DFT results

We ran GGA-PBEsol on CsRb<sub>3</sub>AuBr<sub>3</sub> [Amm2, orthorhombic] and found that its transverse acoustic velocity v<sub>T</sub> in polycrystalline form is 1.221 km s⁻¹ and its θ<sub>D</sub>^el is 117.0 K.
We ran GGA-PBEsol on ordered FrRb<sub>2</sub>I<sub>0.5</sub>Br<sub>2.5</sub> [C2/m, monoclinic] and found that its transverse acoustic velocity v<sub>T</sub> in polycrystalline form is 1.208 km s⁻¹ and its θ<sub>D</sub>^el is 113.4 K.
We ran r²SCAN on BaSr3Si8 [R32] and found that its transverse acoustic velocity v<sub>T</sub> in polycrystalline form is 3.193 km s⁻¹ and its θ<sub>D</sub>^el is 366.5 K.
When Ba<sub>3</sub>MgZn<sub>2</sub>Cu<sub>6</sub> [C2/m, monoclinic] is calculated with GGA-PBEsol, the transverse acoustic velocity v<sub>T</sub> in polycrystalline form is 1.871 km s⁻¹ and the θ<sub>D</sub>^el is 221.5 K.
We ran GGA-PBEsol on ordered FrTlI<sub>1.5</sub>Br<sub>0.5</sub> [Pm, monoclinic] and found that its transverse acoustic velocity v<sub>T</sub> in polycrystalline form is 0.970 km s⁻¹ and its θ<sub>D</sub>^el is 89.67 K.
We ran r²SCAN on GdNiAs [P63/mmc] and found that its transverse acoustic velocity v<sub>T</sub> in polycrystalline form is 2.466 km s⁻¹ and its θ<sub>D</sub>^el is 309.7 K.
We ran GGA-PBEsol on In<sub>2</sub>Ga<sub>5</sub>N<sub>7</sub> [I-4m2, tetragonal] and found that its transverse acoustic velocity v<sub>T</sub> in polycrystalline form is 3.631 km s⁻¹ and its θ<sub>D</sub>^el is 520.0 K.
We ran SevenNet-0+D3(BJ) (machine-learned potential) on Sr<sub>2</sub>Ca<sub>4</sub>GeO<sub>8</sub> [I4/mmm, tetragonal] and found that its transverse acoustic velocity v<sub>T</sub> in polycrystalline form is 3.821 km s⁻¹ and its θ<sub>D</sub>^el is 513.6 K.
We ran PET-MAD-S 1.6 (machine-learned potential) on Ag<sub>3</sub>C<sub>3</sub>N<sub>3</sub>TeS<sub>2</sub> [Cm, monoclinic] and found that its transverse acoustic velocity v<sub>T</sub> in polycrystalline form is 1.168 km s⁻¹ and its θ<sub>D</sub>^el is 134.9 K.
When CaPb<sub>2</sub>Br<sub>5</sub>Cl [Cm, monoclinic] is calculated with rVV10, the transverse acoustic velocity v<sub>T</sub> in polycrystalline form is 1.339 km s⁻¹ and the θ<sub>D</sub>^el is 139.5 K.
When LaGaOSeS [P2<sub>1</sub>/m, monoclinic] is calculated with GGA-PBEsol, the transverse acoustic velocity v<sub>T</sub> in polycrystalline form is 2.530 km s⁻¹ and the θ<sub>D</sub>^el is 316.0 K.
When La<sub>2</sub>Y<sub>2</sub>BiSb [Imma, orthorhombic] is calculated with PET-MAD-S 1.6 (machine-learned potential), the transverse acoustic velocity v<sub>T</sub> in polycrystalline form is 1.959 km s⁻¹ and the θ<sub>D</sub>^el is 205.5 K.
When KTlZn2F6 [Fm-3m] is calculated with PET-MAD-S 1.6 (machine-learned potential), the transverse acoustic velocity v<sub>T</sub> in polycrystalline form is 2.427 km s⁻¹ and the θ<sub>D</sub>^el is 338.6 K.
When KCd<sub>2</sub>InSe<sub>2</sub>S<sub>2</sub> [Fmm2, orthorhombic] is calculated with GGA-PBEsol, the transverse acoustic velocity v<sub>T</sub> in polycrystalline form is 1.429 km s⁻¹ and the θ<sub>D</sub>^el is 157.4 K.
We ran GGA-PBEsol on AgHg<sub>2</sub>InTe<sub>3</sub>Se [Cm, monoclinic] and found that its transverse acoustic velocity v<sub>T</sub> in polycrystalline form is 1.423 km s⁻¹ and its θ<sub>D</sub>^el is 149.8 K.
We ran SevenNet-0 (machine-learned potential) on Mg6Hf2ZrIn3 [C2/m] and found that its transverse acoustic velocity v<sub>T</sub> in polycrystalline form is 1.750 km s⁻¹ and its θ<sub>D</sub>^el is 211.3 K.
We ran GGA-PBEsol on In2Al4N3P3 [Cm] and found that its transverse acoustic velocity v<sub>T</sub> in polycrystalline form is 3.643 km s⁻¹ and its θ<sub>D</sub>^el is 476.1 K.
We ran GGA-PBEsol on zirconium germanate [Pmn2<sub>1</sub>, orthorhombic] and found that its transverse acoustic velocity v<sub>T</sub> in polycrystalline form is 4.306 km s⁻¹ and its θ<sub>D</sub>^el is 641.7 K.
When ordered La<sub>2</sub>Se<sub>2.5</sub>S<sub>0.5</sub> [P-1, triclinic] is calculated with r²SCAN, the transverse acoustic velocity v<sub>T</sub> in polycrystalline form is 1.975 km s⁻¹ and the θ<sub>D</sub>^el is 202.6 K.
When ordered InBr<sub>0.6</sub>I<sub>0.4</sub> [C2/m, monoclinic] is calculated with GGA-PBEsol, the transverse acoustic velocity v<sub>T</sub> in polycrystalline form is 0.942 km s⁻¹ and the θ<sub>D</sub>^el is 95.79 K.
We ran SG4 on Sr<sub>2</sub>ThAg<sub>2</sub>S<sub>5</sub> [C2/m, monoclinic] and found that its transverse acoustic velocity v<sub>T</sub> in polycrystalline form is 2.069 km s⁻¹ and its θ<sub>D</sub>^el is 241.2 K.
We ran GGA-PBEsol on PtRuCuAl [P4<sub>2</sub>/mmc, tetragonal] and found that its transverse acoustic velocity v<sub>T</sub> in polycrystalline form is 2.684 km s⁻¹ and its θ<sub>D</sub>^el is 379.5 K.
When Ba2PbSrO4 [P4/mmm] is calculated with GGA-PBEsol, the transverse acoustic velocity v<sub>T</sub> in polycrystalline form is 2.474 km s⁻¹ and the θ<sub>D</sub>^el is 308.4 K.
We ran GGA-PBEsol on Na<sub>2</sub>AgAuF<sub>8</sub> [Fmmm, orthorhombic] and found that its transverse acoustic velocity v<sub>T</sub> in polycrystalline form is 1.852 km s⁻¹ and its θ<sub>D</sub>^el is 256.2 K.
When MoAl [Cmmm, orthorhombic] is calculated with GGA-PBEsol, the transverse acoustic velocity v<sub>T</sub> in polycrystalline form is 3.522 km s⁻¹ and the θ<sub>D</sub>^el is 475.8 K.
We ran GGA-PBEsol on AlB<sub>3</sub>P<sub>2</sub>Sb<sub>2</sub> [Cmm2, orthorhombic] and found that its transverse acoustic velocity v<sub>T</sub> in polycrystalline form is 3.846 km s⁻¹ and its θ<sub>D</sub>^el is 495.6 K.
When Zn2Al3InO8 [R-3m] is calculated with SevenNet-0 (machine-learned potential), the transverse acoustic velocity v<sub>T</sub> in polycrystalline form is 3.868 km s⁻¹ and the θ<sub>D</sub>^el is 585.3 K.
When GaAlB<sub>3</sub>N<sub>5</sub> [R3m, rhombohedral] is calculated with GGA-PBEsol, the transverse acoustic velocity v<sub>T</sub> in polycrystalline form is 6.217 km s⁻¹ and the θ<sub>D</sub>^el is 1035 K.
We ran GGA-PBEsol on CsAuHgTe2 [Cmme] and found that its transverse acoustic velocity v<sub>T</sub> in polycrystalline form is 0.770 km s⁻¹ and its θ<sub>D</sub>^el is 78.46 K.
We ran HSE on NiAg<sub>3</sub> [Pmmm, orthorhombic] and found that its transverse acoustic velocity v<sub>T</sub> in polycrystalline form is 1.607 km s⁻¹ and its θ<sub>D</sub>^el is 215.3 K.
When ordered BeHg<sub>0.5</sub>Zn<sub>0.5</sub>S<sub>2</sub> [Cm, monoclinic] is calculated with GGA-PBEsol, the transverse acoustic velocity v<sub>T</sub> in polycrystalline form is 2.717 km s⁻¹ and the θ<sub>D</sub>^el is 345.5 K.
We ran PET-OMAD-S (machine-learned potential) on Y<sub>3</sub>ScS<sub>4</sub> [Pm-3m, cubic] and found that its transverse acoustic velocity v<sub>T</sub> in polycrystalline form is 3.058 km s⁻¹ and its θ<sub>D</sub>^el is 377.6 K.